{"compound": "As substituting for one Al atom in the top layer of Al/Sc-terminated Al3Sc(111)", "method": "rev-vdW-DF2", "remark": "run without spin, though it may be magnetic", "perpendicular height of arsenic measured from the outermost atoms of the clean surface [Å]": -0.05, "displacement Δr of As from its nominal lattice site [Å]": 0.07, "minimum As–Sc interatomic distance [Å]": 2.79, "minimum As–Al interatomic distance [Å]": 2.96, "partial charge on As from Bader analysis [e]": -1.22, "maximum host-atom displacement [Å]": 0.11}
{"compound": "h-boron nitride", "space_group": "P63/mmc", "system": "P_N defect", "method": "r²SCAN+rVV10", "distance between P and its nearest neighbor B in the -2 charge state [Å]": 1.85, "off-center distance of the P dopant, charge state -2 [Å]": 1.24}
{"compound": "gaseous AsH2Ph⁺", "system": "doublet, cation of: phenylarsine", "method": "ωB97X-D3(BJ)", "energy of zero-point vibrations [eV]": 2.924}
{"compound": "amorphous InGaZnO4 quenched at 3 K/ps", "system": "Zn atom (bonded to 4 O; 3.16 Å from the defect) at interstitial H (charge -1; as a hydroxyl; nearest metals Ga at 2.6 Å, Ga at 2.6 Å, Zn at 3.1 Å, Zn at 3.1 Å and Zn at 3.2 Å)", "method": "DFT-r2SCAN", "remark": "such values missed their lab check; a learned potential made the glass; metals trap two of the electrons, and in HSE06 such forms are almost never as stable as charge +1; includes a lasting rearrangement of the glass", "⁶⁷Zn quadrupolar coupling constant C_Q [MHz]": -19.8, "ηQ": 0.80}
{"compound": "protonolysis reaction AlCl3(g) + N2H4(g) → Al(NH2NH)Cl2(g) + HCl(g)", "method": "collision-limit rate theory on PW6B95-D3(BJ)//ωB97X-D3(BJ)", "remark": "the same calculation in ωB97M-V missed its lab check on rates; no saddle was found, and the real rate may be far lower; the pair may be trapped as a complex; a second search found a slower path, over a saddle", "log10 k∞ at 100 °C (upper limit, k∞ in cm³ molecule⁻¹ s⁻¹)": -15.4, "log10 k∞ at 200 °C (upper limit, k∞ in cm³ molecule⁻¹ s⁻¹)": -14.1, "log10 k∞ at 300 °C (upper limit, k∞ in cm³ molecule⁻¹ s⁻¹)": -13.3, "log10 k∞ at 400 °C (upper limit, k∞ in cm³ molecule⁻¹ s⁻¹)": -12.7}
{"compound": "first transition state in the aqueous oxidation of the Si-Ge bond of SiH2(GeH3)-GeH3 (a cluster model of SiGe) by H2O2", "system": "3 further explicit waters, etchant at 1 mol/L, multistep oxidation; at this point: Si-O forms and 2 H transfers", "method": "ωB97M-V/SMD//B3LYP-D4", "WBI of the Si–Ge bond to the leaving group": 0.93, "intrinsic atomic orbital partial charge on the central silicon atom [e]": 0.53, "IAO partial charge of the leaving germanium atom [e]": 0.16, "bond order (Wiberg) of the nascent Si–O bond": 0.33}
{"compound": "beta-gallium(III) oxide", "space_group": "C2/m", "system": "Hg_Ga defect, 6-coordinate Ga site, mean Ga–O bond length 2.00 Å, spin-only moments 1 μB (charge 0) and 0 μB (charge -1)", "method": "DFT-r2SCAN", "remark": "this method missed its lab check", "transition level ε(0/-) measured from the VBM [eV]": 1.02, "transition level ε(0/-) measured down from the CBM [eV]": 2.00}
{"compound": "2×1-reconstructed clean Si(001)", "system": "reaction PH3(g) → PH2* + H* (dissociative adsorption; PH2 goes to the Si atom and H to the P atom) at the two atoms of one dimer (bare Si and bare P), surface supercell of 2.36 nm²", "method": "RPBE//r²SCAN+rVV10", "remark": "not checked against measurements", "ΔE_rxn from the separated reactants to the product [eV]": -1.00}